{"compound": "GeO2/Ge(001)", "system": "Ge dangling bond (backed by two Ge and one O) (charge -1; 0.3 Å into the Ge from the interface; nearest its centre are Ge at 0.0 Å, O at 1.8 Å and Ge at 2.6 Å) in a stack", "method": "PBEsol on HSE06 geometries", "remark": "atoms' shifts narrowly missed their lab check; one small model of the interface", "initial-state Ge 2p BE with the defect minus that without it, for one atom 0.0 Å from the defect center [eV]": -0.79, "initial-state O 1s BE with the defect minus that without it, for one atom 1.8 Å from the defect center [eV]": -0.51, "initial-state contribution to the defect-induced Ge 2p binding-energy shift ΔE_B, averaged over 2 atoms at a distance of 2.6 Å from the defect center [eV]": -0.51, "initial-state O 1s BE with the defect minus that without it, for one atom 3.0 Å from the defect center [eV]": -0.13, "initial-state O 1s BE with the defect minus that without it, for one atom 3.1 Å from the defect center [eV]": -0.13, "initial-state O 1s BE with the defect minus that without it, for one atom 3.5 Å from the defect center [eV]": -0.06}
{"compound": "SiO2 on strain-relaxed Si0.25Ge0.75(001)", "system": "Ge dangling bond (backed by two Si and one Ge) (charge 0; spin moment 1 μB; 1.4 Å into the Si0.25Ge0.75 from the interface; nearest its centre are Ge at 0.0 Å, Si at 2.4 Å and Si at 2.4 Å) in a stack", "method": "PBEsol on HSE06 geometries", "remark": "atoms' shifts narrowly missed their lab check; one small model of the interface; the alloy is an ordered stand-in", "initial-state Ge 2p BE with the defect minus that without it, for one atom 0.0 Å from the defect center [eV]": 0.05, "change in Si 2p binding energy on introducing the defect (initial-state model, single atom, lower in value of 2 kinds of site 2.4 Å from the defect centre) [eV]": -0.02, "defect-induced Si 2p core-level binding energy shift (initial-state approximation, single atom at 2.4 Å from the defect centre, higher-valued of 2 groups there) [eV]": 0.06, "initial-state Ge 2p BE with the defect minus that without it, for one atom 2.4 Å from the defect center [eV]": 0.03, "initial-state O 1s BE with the defect minus that without it, for one atom 3.1 Å from the defect center [eV]": -0.01, "initial-state O 1s BE with the defect minus that without it, for one atom 3.2 Å from the defect center [eV]": 0.01}